formula  space group  system  functional  remark  result
w-GaN:Sb with Sb at 4.17% of cation sites  -  zero pressure, one Ga46Sb2N48 SQS, single-domain state  DFT-r2SCAN  the same calculation in r2SCAN+rVV10 missed its lab check  piezoelectric modulus d31 -0.9 pm/V; piezoelectric modulus d15 -2.5 pm/V
reaction Ni(iPr-dad)2(g) + 2/3 Si3H8(g) → NiSi2(s) + iPr-dad(g) + CH3CHCH2(g) + CH2CCH2(g) + 2 HCN(g) + 14/3 H2(g)  -  iPr-dad: 1,4-diisopropyl-1,4-diazabutadiene  RPBE//rev-vdW-DF2  this method missed its lab check, putting depositions too far uphill  electronic contribution to the reaction energy 3.29 eV; reaction free energy at 200 °C with each gas at 1 bar -3.23 eV; reaction free energy at 300 °C with each gas at 1 bar -4.39 eV; reaction free energy at 400 °C with each gas at 1 bar -5.56 eV
InGaZnO4  P2/m  Li on Zn's site next to Si on Ga's site, Ga and Zn ordered in rows, charge 0, C1 symmetry, local vibrational mode: the 3rd highest of 4, mostly of atoms other than the defect's Si  DFT-r2SCAN  its lab check passed, but had no case like this  harmonic vibrational frequency shift on substituting ³⁰Si for the defect's ²⁸Si -1.7 cm-1
CH3O coadsorbed with EtCp on Ru(0001) (EtCp preadsorbed at 1.3 nm⁻²)  -  in-plane cell area 1.59 nm²  r²SCAN+rVV10//rev-vdW-DF2  the same calculation in rev-vdW-DF2 missed its lab check on clean surfaces; the clean surface's cell may differ in width  adsorption energy penalty vs. the clean surface (positive = weaker binding) 0.13 eV
amorphous In-Ga-Zn-O (In:Ga:Zn = 1:3:2)  -  Ga atom (bonded to 5 O at 1.86 to 2.02 Å), pristine, quenched model 3  LAK on r²SCAN geometries  such values missed their lab check; a learned potential made the glass  C_Q (e²qQ/h) of ⁷¹Ga 23.2 MHz
wurtzite CuBr, 180° domain wall, (11-20) wall plane  -  armchair IDB, +3% biaxial strain in the c-plane  r²SCAN+rVV10  not checked against measurements; small changes of the gap are unreliable  calculated VBM–CBM gap (of a single domain, on the supercell's k-mesh) 0.9 eV; calculated VBM–CBM gap (with the walls, on the supercell's k-mesh) 0.9 eV; VBM shift relative to a single domain -0.06 eV; CBM shift with respect to the single domain -0.03 eV
AlMe3 adsorbed on GaAs(100)-(2×2), ending in As dimers with one H each  -  molecularly adsorbed at 0.78 per nm²  HSE06-D3//r²SCAN+rVV10  not checked against measurements  binding energy relative to ½ Al2Me6(g) (negative = more stable than the free dimer) -0.57 eV
atomic O adsorbed on bare hexagonal La2O3(0001)  -  adsorbate surface density 0.83 × 10¹⁸ m⁻²  r²SCAN+rVV10  -  net Bader charge of the adsorbate -0.71 e; vacuum energy level shift on adsorption 0.08 eV; size of the Hirshfeld-partitioned spin moment on the adsorbed species 0.00 μ_B
HfN  Fm-3m  diffusion of interstitial nickel  HSE06 on r²SCAN geometries  not checked against measurements; a hybrid on so coarse a k-mesh is unreliable in a metal  barrier to long-range 3D migration 0.84 eV
gas-phase reaction e + GeH2Cl → GeH2 + Cl⁺ + 2e  -  -  ωB97M-V//ωB97X-D3(BJ)  not checked against measurements  0 K thermochemical limit for the reaction 15.96 eV
3C-SiC  F-43m  interstitial Fe, neutral, 2 unpaired electrons  PBEsol (partly with r²SCAN force constants) + T-matrix and Boltzmann transport  the same calculation in r2SCAN missed its lab check; leaves out scattering by the defect's spin or reorientation; may not be converged in the phonon mesh; rough, as it's largely extrapolated to long waves; from a small supercell, whose images affect the defect strongly; the force constants are rough  phonon thermal conductivity at 300 K and a defect density of 1 × 10²¹ cm⁻³ 75.7 W/(m K)
OH-terminated amorphous SiO2 (4.1 OH nm⁻²)  -  reaction O-[C3H9Si]* + Hf(OtBu)4 → O-Hf(OtBu)3* + [C3H9Si]OtBu (Hf(OtBu)4 = tetrakis(tert-butoxo)hafnium) at a full inhibitor layer of (dimethylamino)trimethylsilane (bound by SiMe3(NMe2) + H* → SiC3H9* + C2H7N; 2.8 per nm²), 1.45 nm² surface unit cell, gas-phase pressure of 10 Pa  transition-state theory on r²SCAN+rVV10  not checked against measurements; one patch of a glass that a learned potential made; the slab has a lower form; with estimated vibrations  log10 of the prefactor of the reaction from the adsorbed state in s⁻¹ at 250 °C 8.7; log10(k/s⁻¹) from the adsorbed state at 250 °C -18.4
reaction Si2Cl6(g) → 1/2 Si(s) + 3/2 SiCl4(g)  -  -  RPBE//rev-vdW-DF2  not checked against measurements  electronic contribution to the reaction energy -0.11 eV; reaction free energy at 200 °C with each gas at 1 bar -0.38 eV; reaction free energy at 300 °C with each gas at 1 bar -0.42 eV; reaction free energy at 400 °C with each gas at 1 bar -0.47 eV
bare Pt(111)  -  reaction Mo(CO)6 → Mo(CO)5* + CO*, 1.07 nm² cell  RPBE//r²SCAN+rVV10  not checked against measurements; its electronic state is in doubt  reaction energy from the separated reactants to the adsorbed products, with the surface annealed -0.99 eV
La-doped wurtzite AlN with La on 8.33% of cation sites, filling adjacent (0001) planes one after another  -  relaxed lattice, Al44La4N48 simulation cell, single ferroelectric domain  DFT (LDA)  not checked against measurements  piezoelectric tensor element e33 1.77 C m⁻²; piezoelectric tensor element e31 -0.61 C m⁻²; piezoelectric tensor element e15 -0.53 C m⁻²; effective piezoelectric stress coefficient e31,f of a clamped film -1.25 C m⁻²
aqueous conversion of [Ru(OH)3(H2O)3]⁺ (octahedral, triplet) to [Ru(OH)3(H2O)3]⁺ (octahedral, singlet)  -  -  ωB97M-V/SMD//B3LYP-D4 with no outer waters  not checked against measurements  standard Gibbs energy change at 25 °C 4.5 kJ mol⁻¹
Mo(CH2CHCH2)(CO) on Mo(321)  -  -  optB88-vdW//rev-vdW-DF2  the same calculation in rev-vdW-DF2 missed its lab check  formation energy (reference phases: Mo(s), CH4(g), H2O(g), H2(g)) 1.77 eV
SiO2-capped Si0.5Ge0.5(001) pseudomorphically strained to silicon  -  mean line of the regular Si atoms inside the amorphous SiO2 in a stack  r²SCAN ΔSCF on HSE06 geometries  one small model of the interface; the alloy is an ordered stand-in; the frozen core made Si's shifts 12% too large in test molecules; includes this model's interface dipole  silicon 2p binding energy minus its average over the interior of the Si0.5Ge0.5 4.30 eV
the gas-phase dissociative ionization e⁻ + AlH2F → AlH2⁺ + F + 2 e⁻  -  -  ωB97M-V//ωB97X-D3(BJ)  not checked against measurements  0 K thermochemical limit for the reaction 13.79 eV
Al0.67Sc0.33N:Lu (8.33 cat%), layered hexagonal structure with the layers fixed flat  -  no applied stress, one SQS realization with cell contents Al28Sc16Lu4N48  r²SCAN+rVV10  -  V/N_cation 22.79 Å3; ratio of lattice constants c/a 1.251
gas-phase dissociative electron attachment e⁻ + ZnMe(dmae) → ZnMe⁻ + dmae  -  dmae: 2-dimethylaminoethoxo  ωB97M-V//ωB97X-D3(BJ)  not checked against measurements  0 K thermochemical limit for the reaction 3.39 eV
the gas-phase reaction Si(OH)(OtBu)3 → Si(OtBu)3 + OH  -  -  a collision-limit estimate on r²SCAN-D4//PBE0-D3(BJ)  not checked against measurements  log10 of the upper limit to the high-pressure-limit rate constant (s⁻¹) at 200 °C -42.0; log10 of the upper limit to the high-pressure-limit rate constant (s⁻¹) at 300 °C -31.5; log10 of the upper limit to the high-pressure-limit rate constant (s⁻¹) at 400 °C -24.1
aqueous cleavage of the Si-O bond of SiH-O at a corner of the cage Si4O6, whose other corners bear H (a cluster model of hydrogen silsesquioxane) by OH⁻  -  1 M etchant, 3 more waters treated explicitly, associative channel  LC-ωPBE-D3(BJ)/SMD//B3LYP-D4  this method missed its lab check; in ωB97M-V/SMD it lies below a neighboring minimum, so is no barrier from that side  G_rel of the 2nd TS (2 H transfers, T = 25 °C, zero at isolated reactants) 25.4 kJ mol⁻¹
(-111)-oriented monoclinic HfO2 after surface hydroxylation (2.3 × 10¹⁴ terminal and 2.3 × 10¹⁴ bridging OH groups/cm²)  -  Hf atom (in C6H15HfN2; bonded to 2 N and C, and to 2 O of the surface) of the adsorbed product of the step O-Hf(NEtMe)3* → O-Hf(NEtMe)(NMeCHMe)* + HNEtMe (earlier: Hf(NEtMe)4 binds at O-H and loses NEtMe as HNEtMe), adsorbed at a surface density of 0.76 × 10¹⁴ per cm²  PBEsol ΔSCF on r²SCAN+rVV10 geometries  not checked against measurements; the product may have lower forms; less sure for a transition metal in a compound  Hf 4f7/2 binding energy shift relative to Hf bonded to 4 N in gas-phase Hf(NEtMe)4 0.32 eV
a rearranged form of bare β-Si3N4(0001), after replacing 2.7 N per nm² by 3 Cl each  -  1.50 nm² cell  r²SCAN+rVV10  a rebuilt layer, which a real surface needn't reach  ⟨q_Bader⟩ before modification, surface Si sites taking up 1 added Cl 3.10 e; avg. Bader partial charge, surface Si carrying 1 added Cl, after modification 3.17 e; initial mean bond distance to back-bonded N neighbors, intact bonds, for surface Si that takes up 1 added Cl 1.772 Å; ⟨d(Si–N)⟩ of the intact back bonds after modification for surface Si bonded to 1 of the added Cl atoms 1.722 Å
formation of [VO2F2]⁻ from [VOF2(OH)(H2O)2] in aqueous solution with release of 2 H2O and one H⁺  -  -  ωB97M-V/SMD//B3LYP-D4 with no outer waters and a literature proton hydration energy  this method missed its lab check; the method's mean absolute error on like measurements is 4.1 log units  −log₁₀ K_a (T = 25 °C) -6.4; ΔG°_rxn(25 °C) -36.6 kJ mol⁻¹
gas-phase reaction Mo((CH3)3CN)2(N(CH3)2)2 → MoH((CH3)3CN)2(N(CH3)2) + CH3NCH2  -  -  rev-vdW-DF2//PBE0-D3(BJ)  not checked against measurements  ΔH_r(T = 298 K) 148.0 kJ mol⁻¹
*CH2CHCCH → *CHCHCCH + *H on the Co/Si-terminated CoSi2(110) facet  -  -  r²SCAN+rVV10//rev-vdW-DF2  the same calculation in rev-vdW-DF2 missed its lab check  intrinsic activation energy of the surface step, from the adsorbed reactant 0.63 eV; saddle-point energy with respect to the gaseous reactant -2.46 eV
S_Ir defect 4.4 Å beneath the Al/Ir-terminated (110) surface of IrAl  -  -  BEEF-vdW on rescaled rev-vdW-DF2 geometries  the same calculation in rev-vdW-DF2 missed its lab check on pure metals  energy to replace one iridium atom with sulfur, using gaseous H2S minus H2 as the source and solid iridium as the sink 3.89 eV
reaction BCl(NH3)(g) + e⁻ → B(NH3)⁺(g) + Cl⁻(g) + e⁻  -  -  ωB97M-V//ωB97X-D3(BJ)  not checked against measurements  0 K thermochemical limit for the reaction 7.19 eV
Hf0.5Zr0.5O2 in the tetragonal P42/nmc structure with Ca replacing 3.12% of the cations, charge-balanced by vacancies on 1.56% of the O sites  -  in-plane cell vectors of the polar phase's (111) plane scaled by -3% biaxial strain, own orientation of lowest energy, one special quasi-random Zr16Hf15CaO63 cell  r²SCAN+rVV10  this method missed its lab check; the tetragonal cell is distorted, and is tetragonal only on average  orientationally averaged static dielectric constant, clamped cell 21.8; out-of-plane static dielectric constant (constant strain, fourfold axis ~55° from the surface normal) 18.4; lowest principal static dielectric constant at constant strain 16.5; middle eigenvalue of the static dielectric tensor at fixed strain 20.8; ε_max^S (static, largest principal value) 28.0
*CH3N(CH2)NH2 + *O → *CH3N(CH)NH2 + *OH on W(110)  -  -  rev-vdW-DF2  not checked against measurements  ΔE_r (each adsorbed species calculated separately) 0.57 eV